Computed values

Ru(0001) (bare) versus SiOCH, represented by methylated amorphous SiO2 with 2.8 Si–CH3 and 1.4 OH per nm², initial uptake of bis(ethylcyclopentadienyl)ruthenium after the inhibitor acetic acid (100 Pa; a layer with a one-molecule gap in each cell wherever it stays, which leaves SiOCH with none), p_precursor = 10 Pa by transition-state theory on optB88-vdW//r2SCAN+rVV10 (no better than guessing on published processes) (remark: r2SCAN+rVV10 missed its lab check on sticking probabilities; first steps on ideal surfaces, not a film's selectivity; one patch of a glass that a learned potential made; the slab may have a lower form; this approach missed its lab check on selectivity; uptake on Ru(0001) is rough; uptake on SiOCH may be too high) => log10 uptake rate on Ru(0001) minus log10 uptake rate on SiOCH at 250 °C 6.2, log10 uptake rate on Ru(0001) minus log10 uptake rate on SiOCH at 350 °C 4.4